Calculated properties

crystal & space group & case & theory & remark & electronic density of states at the Fermi energy, N(EF) [states/(eV atom)] \\
\hline
NiSi & Pnma, no. 62 & randomly located silicon vacancy defects (V_Si), c = 3.1/100 per lattice site, or 6% relative to Si sites only & LDA on PBEsol geometries & a cell changed shape, which a film might not allow & 0.27 \\
Au & Fm-3m & free-standing 0.47 nm diameter [111] nanowire, 7 atoms per repeat & PBEsol + non-self-consistent spin-orbit coupling on rescaled r2SCAN geometries & - & 0.693 \\